V_O + 2 H near the a-HfO$_{2}$/a-InGaZn$_{4}$O$_{7}$ interface, 5.4 angstroms inside the HfO$_{2}$ (amorphous) from interface 1 | HISS (remark: one site in one model; shallow levels aren't counted; the passivant doesn't stay bonded at the defect; the defect moves or rebonds away from this site) | stable charge q between the valence and conduction band edges of a-InGaZn$_{4}$O$_{7}$ 4 e